Calculated properties

CdGa2Al2SiSb6 (space group I-42d)
functional: G0W0 with spin-orbit coupling
theoretical band gap: 1.0 eV

tetragonal Li2SrGeTe4 (space group I-42m)
functional: r2SCAN+rVV10
formation energy: -1.0 eV per atom